DFT results

NiCoTi2Si2 [R3m, no. 160], +3% biaxial strain in the (0001) plane, other dimensions held by r²SCAN+rVV10 => calculated bandgap energy 0.00 eV